First-principles data

| Formula | Symmetry | Functional | Result |
|---|---|---|---|
| MgIrIn2 | P4_2/mnm | r2SCAN meta-GGA | theoretical density 8.49 g cm⁻³; energy relative to competing phases -48 meV/atom; cohesive energy of the solid 3.79 eV per atom; total density of states (TDOS) at E_F 0.22 per eV per atom |
| CsAg2H3 | P6/mmm | r2SCAN meta-GGA | theoretical density 4.72 g cm⁻³; cohesive energy of the solid 2.21 eV per atom |
| VPd3B | Pm-3m | DFT (PBE) | theoretical density 8.75 g cm⁻³; energy relative to competing phases 404 meV/atom; cohesive energy of the solid 4.55 eV per atom; total density of states (TDOS) at E_F 0.95 per eV per atom |
| Mn3Pt4 | I4/mmm | DFT (PBE) | theoretical density 15.22 g cm⁻³; energy relative to competing phases 12 meV/atom; cohesive energy of the solid 5.26 eV per atom; total density of states (TDOS) at E_F 0.46 per eV per atom |
| LaAsTe | I4/mmm | DFT (PBE) | theoretical density 6.63 g cm⁻³; energy relative to competing phases 72 meV/atom; cohesive energy of the solid 4.44 eV per atom; total density of states (TDOS) at E_F 0.37 per eV per atom |
| Lu2Fe3Si | P6_3/mmc | r2SCAN meta-GGA | theoretical density 9.70 g cm⁻³; energy relative to competing phases 6 meV/atom; cohesive energy of the solid 4.91 eV per atom; total density of states (TDOS) at E_F 0.16 per eV per atom |
| CuFe3O6 | R32 | r2SCAN meta-GGA | theoretical density 5.50 g cm⁻³; energy relative to competing phases 55 meV/atom; cohesive energy of the solid 4.86 eV per atom |
| Ba2MnFeO6 | R-3m | r2SCAN meta-GGA | theoretical density 6.22 g cm⁻³; energy relative to competing phases 5 meV/atom; cohesive energy of the solid 5.34 eV per atom |
| K2CuSb | Cmcm | DFT (PBE) | theoretical density 3.27 g cm⁻³; energy relative to competing phases 1 meV/atom; cohesive energy of the solid 2.31 eV per atom |
| Na2CoCrO4 | Imma | r2SCAN meta-GGA | theoretical density 4.81 g cm⁻³; cohesive energy of the solid 4.60 eV per atom |
| K3I5 | P4/mmm | r2SCAN+rVV10 | theoretical density 3.26 g cm⁻³; cohesive energy of the solid 2.48 eV per atom |
| Y3Rh8B8 | C222 | DFT (PBE) | theoretical density 6.88 g cm⁻³; energy relative to competing phases 128 meV/atom; cohesive energy of the solid 6.25 eV per atom; total density of states (TDOS) at E_F 0.34 per eV per atom |